[harmonic transition-state theory on RPBE//rev-vdW-DF2] PO* + * → O* + P* on Mo(110), with * a surface site: log10 of the forward rate constant in s⁻¹ (200 °C) = 11.8, log10 of the forward rate constant in s⁻¹ (300 °C) = 12.0, log10 of the forward rate constant in s⁻¹ (400 °C) = 12.2, log10 of the backward rate constant in s⁻¹ (300 °C, per site at unit coverages) = -3.5
[harmonic transition-state theory on r2SCAN+rVV10//rev-vdW-DF2] CCN* → C2* + N* on Ru(0001) (remark: the same calculation in rev-vdW-DF2 missed its lab check on barriers): log10 of the forward rate constant in s⁻¹ (200 °C) = 1.7, log10 of the forward rate constant in s⁻¹ (300 °C) = 3.5, log10 of the forward rate constant in s⁻¹ (400 °C) = 4.7, log10 of the backward rate constant in s⁻¹ (300 °C, per site at unit coverages) = -5.7
[harmonic transition-state theory on RPBE//rev-vdW-DF2] reaction SiIN(CH3)2* → N(CH3)2* + SiI* on Si/Ti-terminated C54-TiSi2(131) (axes a < b < c) (remark: a bond is so stretched that an adsorbate may be little more than its pieces; the barrier may be far too high, as the path may not begin at the reactant's lowest pose): log10 of the forward rate constant in s⁻¹ (200 °C) = -2.5, log10 of the forward rate constant in s⁻¹ (300 °C) = 0.5, log10 of the forward rate constant in s⁻¹ (400 °C) = 2.5
[harmonic transition-state theory on optB88-vdW//rev-vdW-DF2] HCHO* → HCO* + H* on the Si-terminated NbSi₂(101̄2) surface (remark: the same calculation in rev-vdW-DF2 missed its lab check on barriers; the surface itself rearranges): log10 of the forward rate constant in s⁻¹ (200 °C) = 2.0, log10 of the forward rate constant in s⁻¹ (300 °C) = 4.0, log10 of the forward rate constant in s⁻¹ (400 °C) = 5.4, log10 of the backward rate constant in s⁻¹ (300 °C, per site at unit coverages) = 5.9, log10 of the reaction probability per collision from the gas (300 °C) = 0.0
[harmonic transition-state theory on optB88-vdW//rev-vdW-DF2] RhH(PF₃)₃* dissociation into RhH(PF₃)₂* and PF₃* on the Al/Rh-terminated RhAl(110) surface (remark: the same calculation in rev-vdW-DF2 missed its lab check on barriers): log10 of the forward rate constant in s⁻¹ (200 °C) = 5.7, log10 of the forward rate constant in s⁻¹ (300 °C) = 7.0, log10 of the forward rate constant in s⁻¹ (400 °C) = 7.9, log10 of the backward rate constant in s⁻¹ (300 °C, per site at unit coverages) = 1.1
[harmonic transition-state theory on optB88-vdW//rev-vdW-DF2] the reaction Al(CH3)3* → Al(CH3)2* + CH3* on Al/Sc-terminated Al3Sc(111) precovered with 10.3 Sc per nm², 1.16 nm² cell (remark: the same calculation in rev-vdW-DF2 missed its lab check on clean surfaces' barriers; the surface itself rearranges; the program warned about an electronic state; the barrier may be too high, as the path starts above the reactants' lowest state; may be too fast, as any rise to the separated fragments isn't counted): log10 of the forward rate constant in s⁻¹ (200 °C) = 8.3, log10 of the forward rate constant in s⁻¹ (300 °C) = 9.2, log10 of the forward rate constant in s⁻¹ (400 °C) = 9.9
[harmonic transition-state theory on r2SCAN+rVV10//rev-vdW-DF2] CH₃CH* → CH₃* + CH* on Si-terminated tetragonal WSi₂(112) (remark: the same calculation in rev-vdW-DF2 missed its lab check on barriers; the surface itself rearranges): log10 of the forward rate constant in s⁻¹ (200 °C) = -6.8, log10 of the forward rate constant in s⁻¹ (300 °C) = -3.3, log10 of the forward rate constant in s⁻¹ (400 °C) = -0.8, log10 of the backward rate constant in s⁻¹ (300 °C, per site at unit coverages) = -12.2
[harmonic transition-state theory on r2SCAN+rVV10//rev-vdW-DF2] the reaction CHCC(O)CHCCC* → CHCC(O)CHC* + C2* on Ir(211) (remark: the same calculation in rev-vdW-DF2 missed its lab check on barriers): log10 of the forward rate constant in s⁻¹ (200 °C) = 2.7, log10 of the forward rate constant in s⁻¹ (300 °C) = 4.6, log10 of the forward rate constant in s⁻¹ (400 °C) = 5.9, log10 of the backward rate constant in s⁻¹ (300 °C, per site at unit coverages) = -3.5
[harmonic transition-state theory on r2SCAN+rVV10//rev-vdW-DF2] RhO* → Rh* + O* on Rh(211) (remark: the same calculation in rev-vdW-DF2 missed its lab check on barriers; the slab's lower magnetic state isn't used): log10 of the forward rate constant in s⁻¹ (200 °C) = 5.6, log10 of the forward rate constant in s⁻¹ (300 °C) = 6.9, log10 of the forward rate constant in s⁻¹ (400 °C) = 7.8, log10 of the backward rate constant in s⁻¹ (300 °C, per site at unit coverages) = 8.4
[harmonic transition-state theory on rev-vdW-DF2] hydrogen transfer from adsorbed SiH₂F₂ to the Si-terminated (101̄1) surface of hexagonal MoSi₂ to form adsorbed SiHF₂ (remark: this method missed its lab check on barriers; the saddle is mainly another motion than the bond's breaking): log10 of the forward rate constant in s⁻¹ (200 °C) = 8.6, log10 of the forward rate constant in s⁻¹ (300 °C) = 9.1, log10 of the forward rate constant in s⁻¹ (400 °C) = 9.5, log10 of the reaction probability per collision from the gas (300 °C) = -4.0
[harmonic transition-state theory on RPBE//rev-vdW-DF2] reaction NH₃* + I* → NH₂* + HI* on the Cu(111) surface (remark: only an estimate, as no saddle converged): log10 of the forward rate constant in s⁻¹ (200 °C, per site at unit coverages) = -9.0, log10 of the forward rate constant in s⁻¹ (300 °C, per site at unit coverages) = -5.2, log10 of the forward rate constant in s⁻¹ (400 °C, per site at unit coverages) = -2.5, log10 of the backward rate constant in s⁻¹ (300 °C, per site at unit coverages) = 12.3
[harmonic transition-state theory on RPBE//rev-vdW-DF2] the reaction CHCCHCC* → CCCHCC* + H* on Sc/Si-terminated ScSi(010) (axes c < a < b): log10 of the forward rate constant in s⁻¹ (200 °C) = 4.2, log10 of the forward rate constant in s⁻¹ (300 °C) = 5.7, log10 of the forward rate constant in s⁻¹ (400 °C) = 6.9, log10 of the backward rate constant in s⁻¹ (300 °C, per site at unit coverages) = 5.3
[harmonic transition-state theory on rev-vdW-DF2] SiF₃CH₃* → SiF₂CH₃* + F* on the Si-terminated CoSi₂(111) surface (remark: this method missed its lab check on barriers): log10 of the forward rate constant in s⁻¹ (200 °C) = 0.4, log10 of the forward rate constant in s⁻¹ (300 °C) = 2.4, log10 of the forward rate constant in s⁻¹ (400 °C) = 3.8, log10 of the backward rate constant in s⁻¹ (300 °C, per site at unit coverages) = 1.6, log10 of the reaction probability per collision from the gas (300 °C) = -10.9
[harmonic transition-state theory on r2SCAN+rVV10//rev-vdW-DF2] loss of Cl from Al(CH₃CH(CH₂)CH₃)2Cl* to form Al(CH₃CH(CH₂)CH₃)2* + Cl* on the Al-terminated (110) facet of γ-phase TiAl (remark: the same calculation in rev-vdW-DF2 missed its lab check on barriers; the slab's lower magnetic state isn't used): log10 of the forward rate constant in s⁻¹ (200 °C) = 10.3, log10 of the forward rate constant in s⁻¹ (300 °C) = 10.8, log10 of the forward rate constant in s⁻¹ (400 °C) = 11.1, log10 of the backward rate constant in s⁻¹ (300 °C, per site at unit coverages) = 11.9, log10 of the reaction probability per collision from the gas (300 °C) = 0.0
[harmonic transition-state theory on RPBE//rev-vdW-DF2] CH₃CH* dissociation into CH₃* and CH* on the Co/Si-terminated CoSi(100) surface: log10 of the forward rate constant in s⁻¹ (200 °C) = 0.7, log10 of the forward rate constant in s⁻¹ (300 °C) = 3.0, log10 of the forward rate constant in s⁻¹ (400 °C) = 4.6, log10 of the backward rate constant in s⁻¹ (300 °C, per site at unit coverages) = 4.4
[harmonic transition-state theory on RPBE//rev-vdW-DF2] dissociation of adsorbed CHC into adsorbed C2 and adsorbed H on the Ru/Si-terminated (110) surface of CsCl-type RuSi (remark: the surface itself rearranges): log10 of the forward rate constant in s⁻¹ (200 °C) = -3.0, log10 of the forward rate constant in s⁻¹ (300 °C) = -0.2, log10 of the forward rate constant in s⁻¹ (400 °C) = 1.7, log10 of the backward rate constant in s⁻¹ (300 °C, per site at unit coverages) = 6.2